Computed values

When an S atom (in C2H6OSSb; bonded to H and Sb) of the adsorbed product of the step O-Sb(OEt)2* + H2S → O-Sb(OEt)(SH)* + EtOH (earlier: Sb(OEt)3 binds at O-H and loses OEt as EtOH) on silanol-terminated SiO2 (α-cristobalite, (101) face) with 4.9 single ≡Si–OH sites per nm² (coverage = 0.61/nm2) is calculated with r2SCAN ΔSCF on r2SCAN+rVV10 geometries (remark: its lab check passed, but had no case like this; the product may have lower forms; less sure, as electrons probably drifted into a level that the hole pulls down), the S 2p3/2 BE (vs. E_vac of the adsorbate-free surface, one-point calibration to experiment) is 168.29 eV.
We ran binary-encounter-Bethe (BEB) theory on G0W0 levels//ωB97X-D3(BJ) on gaseous InMe(OSiMe3) (name: methyl(trimethylsiloxo)indium) (remark: not checked against measurements) and found that its electron energy at the ionization cross section maximum is 72 eV.
When the reaction Si(CH3)2(N(C(CH3)(NCH(CH3)2))(CH(CH3)2))* → Si(CH3)(N(C(CH3)(NCH(CH3)2))(CH(CH3)2))* + CH3* on Co(0001) is calculated with r2SCAN+rVV10//rev-vdW-DF2 (remark: the same calculation in rev-vdW-DF2 missed its lab check; its magnetic state may differ from rev-vdW-DF2's), the Ea from the adsorbed reactant is 0.96 eV.
When GB diffusion of W in bcc Mo (along the Σ5(310)[001] STGB) is calculated with GGA-PBEsol (remark: the same calculation in r2SCAN missed its lab check), the Em(W_Mo–V_Mo) along [001] is 1.45 eV, the Em(W_Mo–V_Mo) along [1-30] is 1.65 eV, the W interstitial/interstitialcy migration energy, [001] direction is 0.85 eV and the W interstitial/interstitialcy migration energy, [1-30] direction is 1.38 eV.